Calculated properties

Q: What does DD-PBE0 on HSE06 geometries give for substitutional N on the O site complexed with substitutional Ta on the Hf site in ferroelectric orthorhombic HfO2 (charge +1, spin 1/2, on the O site with 3 Hf at a mean 2.10 Å, about C1 symmetry, nucleus: Ta with 1 N at 2.00 Å and 6 O at 2.02 to 2.15 Å, part of the defect, 2.0 Å from the atom with the most spin) (remark: transition-metal guests' couplings missed their lab check; the PAW potential made test molecules' isotropic parts too large; the electron may be partly the host's own; the isotropic part lacks core polarization)?
A: The isotropic hyperfine interaction parameter for tantalum-181 is -78.4 MHz.

Task: estimate the rev-vdW-DF2 result for the band of the symmetric Zr-C stretch of CH bonded to two C and Zr (mixed with the skeletal bend at Zr bonded to five C, two N and O; one mode per cell) at the reacting site after the step O-SiMe3* + ZrCp(NMe2)3 → O-Zr(C5H5)(NMe2)2* + SiMe3(NMe2) (earlier: SiMe3(NMe2) binds at O-H and loses NMe2 as HNMe2) on α-cristobalite SiO2(101) surface with 4.9 single silanol groups per nm² (lateral cell size 1.6 nm²) (remark: not checked against measurements; the product may have lower forms; less sure, as it couples to atoms that were held).
Answer: infrared intensity per cell for polarization perpendicular to the surface 2.5 km/mol